First-principles data

Q: What does rev-vdW-DF2 give for a 3-atom Pd cluster on monolayer 1T-HfS2 (lowest form found, unreacted with the surface) (remark: the same calculation in r2SCAN+rVV10 missed its lab check; rests on an intact structure that is metastable against reacting with the surface)?
A: The single-atom removal energy, referenced to an isolated adatom on the surface is 0.00 eV.

Task: estimate the GGA-PBEsol result for a cluster of 4 Mg atoms on the bare GaAs(110) surface (putative global minimum, unreacted with the surface) (remark: the same calculation in r2SCAN+rVV10 missed its lab check; may include a change of the surface itself; a larger cell may hold a lower, longer shape; the flat form isn't level).
Answer: single-atom removal energy, referenced to an isolated adatom on the surface -0.17 eV

Task: estimate the r2SCAN+rVV10 result for a 4-atom Ni cluster on bare wurtzite ZnO(10-10) (lowest form found, unreacted with the surface) (remark: this method missed its lab check; the intact adatom is only metastable; rests on an intact structure that is metastable against reacting with the surface; the program warned about an electronic state; the flat form isn't level).
Answer: single-atom removal energy, referenced to an isolated adatom on the surface 0.85 eV

Task: estimate the r2SCAN+rVV10 result for 6-atom Cu nucleus on H-terminated Si(111) (1 H per top Si) (putative global minimum, unreacted with the surface) (remark: this method missed its lab check; an atom lies within the surface; includes the cost of raising sunken adatoms to the surface; includes a change of depth between the clusters; a larger cell may hold a lower, longer shape; rests on an intact structure that is metastable against reacting with the surface).
Answer: single-atom removal energy, referenced to an isolated adatom on the surface 1.12 eV

Task: estimate the rev-vdW-DF2 result for a 3-atom Ni cluster on the β-Si3N4(10-10) surface with NH2 and NH groups at 4.5 and 4.5 per nm², respectively (putative global minimum, unreacted with the surface) (remark: the same calculation in r2SCAN+rVV10 missed its lab check; may include a change of the surface itself; an atom lies within the surface; rests on an intact structure that is metastable against reacting with the surface).
Answer: single-atom removal energy, referenced to an isolated adatom on the surface 1.67 eV

Task: estimate the GGA-PBEsol result for In_4 on TiN(111):F, with F in all sites of the next N layer (putative global minimum, unreacted with the surface) (remark: the same calculation in r2SCAN+rVV10 missed its lab check; a larger cell may hold a lower, longer shape; an idealized termination).
Answer: single-atom removal energy, referenced to an isolated adatom on the surface 1.29 eV

Task: estimate the RPBE result for a 4-atom Mg cluster on Co(0001) (lowest form found, unreacted with the surface) (remark: the same calculation in r2SCAN+rVV10 missed its lab check; a larger cell may hold a lower, longer shape; the program warned about an electronic state).
Answer: single-atom removal energy, referenced to an isolated adatom on the surface 0.04 eV

Task: estimate the rev-vdW-DF2 result for a 5-atom Co cluster on bare α-MoO3(010) (lowest form found, unreacted with the surface) (remark: the same calculation in r2SCAN+rVV10 missed its lab check; an atom lies within the surface; may include a change of the surface itself; includes the cost of raising sunken adatoms to the surface; the flat form isn't level).
Answer: single-atom removal energy, referenced to an isolated adatom on the surface -0.29 eV